Calculated properties

r2SCAN with semicore states run on amorphous In-Zn oxide (In:Zn = 5:1), O atom (bonded to 3 In and 1 Zn at 2.07 to 2.42 Å), defect-free, quenched sample 1 (remark: such values missed their lab check; a learned potential made the glass) finished: quadrupole coupling C_Q of ¹⁷O = 3.55 MHz
HSE06-D3(BJ)//r2SCAN+rVV10 run on MgCl2 (10-14), reaction Mg(Me2amd)* + Cl* → Mg vacancy + MgCl(Me2amd)(g) (Me2amd = N,N'-dimethylacetamidinate) at a top Mg atom (originally bonded to 5 Cl), in-plane supercell area: 1.56 nm2 (remark: not checked against measurements) finished: desorption energy of the etch product = 3.17 eV
HSE06 on r2SCAN+rVV10 geometries run on free-standing (010) slab of polar orthorhombic (Pca21) HfO2 with 6 cation layers, polar axis along c, 1 H2O adsorbed on each surface per 26 Å² cell (remark: the same calculation in r2SCAN+rVV10 missed its lab check) finished: surface energy (mean of both faces, relative to the crystal and free H2O at 0 K) = 0.8 J/m2, energy change from the bare film (per H2O taken up, negative if favorable) = -1.831 eV
GGA-PBEsol run on N-for-O substitution in a monoclinic HfO2(010) stack with W(110) electrodes on both sides, site coordinated to 1 Hf and 2 W, 1.5 Å from the electrode's surface plane at interface 1, 9.4×10¹³ cm⁻² (remark: one site in one model; the defect moves or rebonds away from this site; includes a wider rearrangement of the stack; only its sign was checked against measurements) finished: shift of the electron barrier (positive if the effective work function rises) = 0.05 eV